DFT results

1. Y2ZnSe4 (P63mc), neutral Se vacancy, Se-rich: r2SCAN formation energy 3.69 eV
2. (331) TiTaOs2 surface (Fm-3m, no. 225): r2SCAN surface energy 2.71 J/m²
3. (001) ordered YGe0.75Si0.25 surface (Pmm2, no. 25): r2SCAN adsorption energy of whole N2 in r2SCAN -0.83 eV
4. LuCoGeO5 (Pbam, no. 55): r2SCAN shear modulus 106 GPa, Young's modulus 272 GPa